Simulation summary

r²SCAN run on TiGeSi(001) surface (No. 15), 4.3-Å-thick slab (remark: doubtful: it includes the strain energy of another functional's geometry) finished: specific surface energy = 1.63 J/m²
PBEsol run on ilmenite-type ZnGeO3(11-20) surface, 5.0-Å-thick slab finished: specific surface energy = 1.13 J/m²
PET-OMat-S (machine-learned potential) run on CoFe(010) surface (No. 65), 6.0-Å-thick slab finished: specific surface energy = 2.31 J/m²
RPBE run on AuCuSn2(10-10) surface (No. 164), 11.0-Å-thick slab finished: specific surface energy = 0.63 J/m²